Relaxed structures from a DFT study of SiH4 adsorbed on Si-terminated TaSi2(10-12) precovered with 11.8 Si per nm²

They can include metastable forms and reference structures, such as a clean host or a free molecule. Learned potentials proposed many of the starting structures, and made any amorphous part.

A slab (H4Si79Ta27), relaxed in rev-vdW-DF2 with the first 45 atoms held:
110
Lattice="14.3049 0 0 -4.6427 10.6756 0 0 0 27.5" pbc="T T F"
Si 10.787 1.638 6
Si 6.519 2.264 6.038
Si -0.298 5.197 6
Si 9.74 5.822 6.038
Si 2.923 8.755 6
Si -1.344 9.381 6.038
Si 13.721 0.529 6.488
Si 2.636 4.087 6.488
Si 5.857 7.646 6.488
Ta 8.317 0.564 6.88
Si 4.068 1.101 6.86
Ta 11.538 4.123 6.88
Si 7.289 4.66 6.86
Ta 0.454 7.681 6.88
Si 10.509 8.218 6.86
Ta 0.257 3.004 7.31
Ta 3.478 6.563 7.31
Ta 6.698 10.121 7.31
Ta 1.67 0.107 7.74
Ta 4.891 3.665 7.74
Ta 8.112 7.224 7.74
Si 9.069 3.049 7.759
Si -2.015 6.607 7.759
Si 1.205 10.166 7.759
Si 12.182 1.921 8.132
Si 1.098 5.48 8.132
Si 4.319 9.038 8.132
Si 6.761 2.045 8.581
Si 2.493 2.671 8.62
Si 9.981 5.604 8.581
Si 5.714 6.229 8.62
Si -1.103 9.162 8.581
Si 8.935 9.788 8.62
Si 9.695 0.936 9.069
Si -1.389 4.494 9.069
Si 1.831 8.053 9.069
Si 0.042 1.508 9.442
Si 3.263 5.067 9.442
Si 6.483 8.625 9.442
Ta 4.291 0.971 9.461
Ta 7.512 4.53 9.461
Ta 10.733 8.088 9.461
Ta 10.536 3.411 9.891
Ta -0.548 6.97 9.891
Ta 2.672 10.528 9.891
Si 5.05 3.465 10.303
Si 8.242 7.004 10.286
Ta 4.081 7.638 10.335
Si -2.828 10.559 10.284
Ta 11.937 0.521 10.355
Ta 0.861 4.088 10.357
Si 8.185 2.293 10.719
Si 11.391 5.867 10.669
Si 0.306 9.413 10.7
Si 2.751 2.481 11.149
Si 5.97 6.019 11.136
Si 9.188 9.607 11.138
Si 12.787 3.101 11.199
Si 4.903 10.146 11.179
Si 1.688 6.649 11.287
Si 8.892 4.883 11.643
Si 5.675 1.346 11.653
Si -2.158 8.421 11.654
Ta 3.551 4.952 12.016
Ta 0.327 1.405 12.054
Si -0.739 5.499 12.135
Ta 6.768 8.495 12.096
Si 2.451 9.026 12.102
Si 10.364 1.938 12.152
Ta 9.719 7.378 12.33
Ta 3.224 0.228 12.36
Ta 6.52 3.802 12.417
Ta 11.105 4.501 12.841
Ta 7.857 0.886 12.932
Si 4.261 7.376 12.945
Ta 0.049 8.049 12.946
Si 12.125 0.299 13.014
Si 1.209 3.901 12.989
Si 4.194 2.652 13.226
Si -3.678 9.733 13.243
Si 7.402 6.18 13.295
Si 5.28 10.183 13.648
Si 0.864 10.453 13.642
Si 12.883 2.66 13.657
Si 8.944 3.263 13.697
Si -2.443 6.875 13.703
Si 1.93 1.703 14.194
Si 5.14 5.207 14.226
Si 8.481 8.713 14.339
Si 2.339 7.943 14.417
Si 0.185 5.843 14.493
Si 2.548 5.545 14.627
Si 9.347 6.365 14.731
Si 6.016 7.672 14.718
Si 13.915 0.51 14.765
Si 6.876 2.943 14.827
Si -1.275 9.799 14.764
Si -1.751 4.421 15.15
Si 3.76 9.681 15.446
Si 6.803 0.723 15.454
Si 3.714 2.601 15.551
Si 10.141 4.3 15.59
Si -1.261 7.593 15.588
H 10.766 1.292 15.919
Si 4.605 0.492 16.345
Si 4.005 4.829 16.366
Si 11.067 0.926 17.339
H 6.865 10.177 17.385
H 12.15 1.815 17.85
H 9.832 1.107 18.155

A slab (H4Si79Ta27), relaxed in rev-vdW-DF2 with the first 45 atoms held:
110
Lattice="14.3049 0 0 -4.6427 10.6756 0 0 0 27.5" pbc="T T F"
Si 10.787 1.638 6
Si 6.519 2.264 6.038
Si -0.298 5.197 6
Si 9.74 5.822 6.038
Si 2.923 8.755 6
Si -1.344 9.381 6.038
Si 13.721 0.529 6.488
Si 2.636 4.087 6.488
Si 5.857 7.646 6.488
Ta 8.317 0.564 6.88
Si 4.068 1.101 6.86
Ta 11.538 4.123 6.88
Si 7.289 4.66 6.86
Ta 0.454 7.681 6.88
Si 10.509 8.218 6.86
Ta 0.257 3.004 7.31
Ta 3.478 6.563 7.31
Ta 6.698 10.121 7.31
Ta 1.67 0.107 7.74
Ta 4.891 3.665 7.74
Ta 8.112 7.224 7.74
Si 9.069 3.049 7.759
Si -2.015 6.607 7.759
Si 1.205 10.166 7.759
Si 12.182 1.921 8.132
Si 1.098 5.48 8.132
Si 4.319 9.038 8.132
Si 6.761 2.045 8.581
Si 2.493 2.671 8.62
Si 9.981 5.604 8.581
Si 5.714 6.229 8.62
Si -1.103 9.162 8.581
Si 8.935 9.788 8.62
Si 9.695 0.936 9.069
Si -1.389 4.494 9.069
Si 1.831 8.053 9.069
Si 0.042 1.508 9.442
Si 3.263 5.067 9.442
Si 6.483 8.625 9.442
Ta 4.291 0.971 9.461
Ta 7.512 4.53 9.461
Ta 10.733 8.088 9.461
Ta 10.536 3.411 9.891
Ta -0.548 6.97 9.891
Ta 2.672 10.528 9.891
Si 5.049 3.464 10.302
Si 8.243 7.004 10.286
Ta 4.082 7.637 10.333
Si -2.828 10.56 10.284
Ta 11.937 0.521 10.356
Ta 0.861 4.088 10.356
Si 8.185 2.293 10.718
Si 11.391 5.867 10.668
Si 0.304 9.413 10.701
Si 2.751 2.481 11.149
Si 5.971 6.02 11.135
Si 9.188 9.607 11.14
Si 12.788 3.102 11.197
Si 4.904 10.147 11.182
Si 1.688 6.65 11.288
Si 8.892 4.882 11.64
Si 5.674 1.347 11.652
Si -2.158 8.423 11.655
Ta 3.551 4.952 12.015
Ta 0.325 1.406 12.055
Si 10.366 1.938 12.149
Si -0.736 5.499 12.136
Ta 6.769 8.496 12.098
Si 2.453 9.024 12.103
Ta 9.717 7.376 12.331
Ta 3.221 0.228 12.362
Ta 6.518 3.801 12.413
Ta 11.105 4.502 12.842
Ta 7.855 0.887 12.931
Si 4.268 7.374 12.942
Si 12.127 0.295 13.02
Si 1.209 3.9 12.987
Ta 0.049 8.053 12.95
Si 4.193 2.651 13.228
Si -3.682 9.732 13.246
Si 7.402 6.178 13.294
Si 0.86 10.459 13.639
Si 12.881 2.66 13.653
Si 8.944 3.261 13.689
Si -2.442 6.877 13.694
Si 5.283 10.188 13.656
Si 1.925 1.703 14.195
Si 5.144 5.202 14.223
Si 8.482 8.701 14.344
Si 2.358 7.971 14.417
Si 0.187 5.845 14.489
Si 2.554 5.56 14.6
Si 9.354 6.334 14.724
Si 6.016 7.666 14.72
Si 13.91 0.509 14.773
Si 6.881 2.951 14.825
Si -1.276 9.807 14.771
Si -1.737 4.416 15.154
Si 6.794 0.732 15.452
Si 3.773 9.71 15.462
Si 3.704 2.608 15.552
Si 10.159 4.27 15.584
Si -1.275 7.597 15.579
Si 4.6 0.503 16.355
Si 4.001 4.841 16.355
H 1.769 7.789 17.31
H 0.808 5.587 17.7
Si 1.216 6.867 18.351
H 0.03 7.507 18.989
H 2.265 6.597 19.374

A slab (H4Si79Ta27), relaxed in rev-vdW-DF2 with the first 45 atoms held:
110
Lattice="14.3049 0 0 -4.6427 10.6756 0 0 0 27.5" pbc="T T F"
Si 10.787 1.638 6
Si 6.519 2.264 6.038
Si -0.298 5.197 6
Si 9.74 5.822 6.038
Si 2.923 8.755 6
Si -1.344 9.381 6.038
Si 13.721 0.529 6.488
Si 2.636 4.087 6.488
Si 5.857 7.646 6.488
Ta 8.317 0.564 6.88
Si 4.068 1.101 6.86
Ta 11.538 4.123 6.88
Si 7.289 4.66 6.86
Ta 0.454 7.681 6.88
Si 10.509 8.218 6.86
Ta 0.257 3.004 7.31
Ta 3.478 6.563 7.31
Ta 6.698 10.121 7.31
Ta 1.67 0.107 7.74
Ta 4.891 3.665 7.74
Ta 8.112 7.224 7.74
Si 9.069 3.049 7.759
Si -2.015 6.607 7.759
Si 1.205 10.166 7.759
Si 12.182 1.921 8.132
Si 1.098 5.48 8.132
Si 4.319 9.038 8.132
Si 6.761 2.045 8.581
Si 2.493 2.671 8.62
Si 9.981 5.604 8.581
Si 5.714 6.229 8.62
Si -1.103 9.162 8.581
Si 8.935 9.788 8.62
Si 9.695 0.936 9.069
Si -1.389 4.494 9.069
Si 1.831 8.053 9.069
Si 0.042 1.508 9.442
Si 3.263 5.067 9.442
Si 6.483 8.625 9.442
Ta 4.291 0.971 9.461
Ta 7.512 4.53 9.461
Ta 10.733 8.088 9.461
Ta 10.536 3.411 9.891
Ta -0.548 6.97 9.891
Ta 2.672 10.528 9.891
Si 5.049 3.465 10.302
Si 8.243 7.004 10.286
Ta 4.081 7.638 10.335
Si -2.828 10.559 10.284
Ta 11.937 0.521 10.356
Ta 0.862 4.088 10.357
Si 8.185 2.294 10.719
Si 11.392 5.867 10.667
Si 0.306 9.413 10.7
Si 2.75 2.481 11.149
Si 5.97 6.021 11.135
Si 9.188 9.606 11.14
Si 12.788 3.101 11.196
Si 4.904 10.146 11.18
Si 1.688 6.65 11.288
Si 8.892 4.882 11.64
Si 5.674 1.346 11.651
Si -2.157 8.422 11.655
Ta 3.552 4.951 12.018
Ta 0.325 1.404 12.056
Si 10.364 1.938 12.149
Si -0.738 5.499 12.135
Ta 6.768 8.495 12.098
Si 2.451 9.025 12.104
Ta 9.72 7.375 12.33
Ta 3.223 0.227 12.361
Ta 6.518 3.802 12.415
Ta 11.106 4.5 12.838
Ta 7.855 0.884 12.928
Si 4.263 7.375 12.945
Ta 0.05 8.05 12.948
Si 12.127 0.293 13.02
Si 1.209 3.899 12.989
Si 4.193 2.65 13.227
Si -3.68 9.73 13.248
Si 7.404 6.177 13.296
Si 0.863 10.456 13.639
Si 12.879 2.656 13.65
Si 8.943 3.26 13.692
Si -2.439 6.874 13.7
Si 5.282 10.184 13.653
Si 1.926 1.7 14.195
Si 5.14 5.208 14.231
Si 8.481 8.694 14.345
Si 2.349 7.951 14.422
Si 0.184 5.846 14.492
Si 2.544 5.547 14.618
Si 9.359 6.334 14.722
Si 6.016 7.668 14.719
Si 13.909 0.502 14.773
Si 6.871 2.928 14.808
Si -1.273 9.8 14.766
Si -1.742 4.411 15.148
Si 6.799 0.72 15.456
Si 3.773 9.698 15.457
Si 3.71 2.597 15.552
Si 10.158 4.27 15.58
Si -1.264 7.593 15.588
Si 4.603 0.493 16.353
Si 3.984 4.827 16.361
H 7.177 5.971 17.066
H 6.919 3.776 18.083
Si 7.265 5.204 18.345
H 8.66 5.287 18.867
H 6.318 5.781 19.339

A slab (H4Si79Ta27), relaxed in rev-vdW-DF2 with the first 45 atoms held:
110
Lattice="14.3049 0 0 -4.6427 10.6756 0 0 0 27.5" pbc="T T F"
Si 10.787 1.638 6
Si 6.519 2.264 6.038
Si -0.298 5.197 6
Si 9.74 5.822 6.038
Si 2.923 8.755 6
Si -1.344 9.381 6.038
Si 13.721 0.529 6.488
Si 2.636 4.087 6.488
Si 5.857 7.646 6.488
Ta 8.317 0.564 6.88
Si 4.068 1.101 6.86
Ta 11.538 4.123 6.88
Si 7.289 4.66 6.86
Ta 0.454 7.681 6.88
Si 10.509 8.218 6.86
Ta 0.257 3.004 7.31
Ta 3.478 6.563 7.31
Ta 6.698 10.121 7.31
Ta 1.67 0.107 7.74
Ta 4.891 3.665 7.74
Ta 8.112 7.224 7.74
Si 9.069 3.049 7.759
Si -2.015 6.607 7.759
Si 1.205 10.166 7.759
Si 12.182 1.921 8.132
Si 1.098 5.48 8.132
Si 4.319 9.038 8.132
Si 6.761 2.045 8.581
Si 2.493 2.671 8.62
Si 9.981 5.604 8.581
Si 5.714 6.229 8.62
Si -1.103 9.162 8.581
Si 8.935 9.788 8.62
Si 9.695 0.936 9.069
Si -1.389 4.494 9.069
Si 1.831 8.053 9.069
Si 0.042 1.508 9.442
Si 3.263 5.067 9.442
Si 6.483 8.625 9.442
Ta 4.291 0.971 9.461
Ta 7.512 4.53 9.461
Ta 10.733 8.088 9.461
Ta 10.536 3.411 9.891
Ta -0.548 6.97 9.891
Ta 2.672 10.528 9.891
Si 5.05 3.465 10.303
Si 8.242 7.004 10.286
Ta 4.081 7.637 10.335
Si -2.828 10.559 10.283
Ta 11.937 0.521 10.355
Ta 0.861 4.088 10.357
Si 8.185 2.293 10.719
Si 11.391 5.867 10.669
Si 0.306 9.413 10.7
Si 2.751 2.481 11.149
Si 5.97 6.019 11.136
Si 9.188 9.607 11.138
Si 12.787 3.101 11.199
Si 4.903 10.146 11.179
Si 1.688 6.649 11.287
Si 8.892 4.883 11.643
Si 5.675 1.346 11.653
Si -2.158 8.421 11.654
Ta 3.551 4.952 12.016
Ta 0.327 1.405 12.054
Si -0.739 5.499 12.135
Ta 6.768 8.495 12.096
Si 2.451 9.026 12.102
Si 10.364 1.938 12.152
Ta 9.719 7.378 12.33
Ta 3.224 0.228 12.36
Ta 6.52 3.802 12.417
Ta 11.105 4.501 12.841
Ta 7.857 0.886 12.933
Si 4.261 7.375 12.945
Ta 0.049 8.049 12.946
Si 12.125 0.299 13.014
Si 1.209 3.901 12.989
Si 4.194 2.652 13.226
Si -3.678 9.733 13.243
Si 7.402 6.18 13.295
Si 5.28 10.182 13.648
Si 0.863 10.453 13.642
Si 12.883 2.659 13.657
Si 8.944 3.263 13.697
Si -2.443 6.875 13.704
Si 1.932 1.702 14.194
Si 5.14 5.206 14.226
Si 8.481 8.713 14.34
Si 2.339 7.944 14.417
Si 0.185 5.842 14.493
Si 2.548 5.546 14.626
Si 9.347 6.364 14.731
Si 6.016 7.672 14.717
Si 13.915 0.511 14.764
Si 6.875 2.944 14.827
Si -1.276 9.799 14.764
Si -1.751 4.421 15.15
Si 3.76 9.683 15.447
Si 6.801 0.724 15.455
Si 3.714 2.603 15.552
Si 10.141 4.299 15.589
Si -1.261 7.593 15.588
H 10.77 1.287 15.93
Si 4.604 0.493 16.345
Si 4.004 4.832 16.366
Si 11.095 0.909 17.341
H 6.897 10.16 17.367
H 12.183 1.796 17.843
H 9.872 1.079 18.178
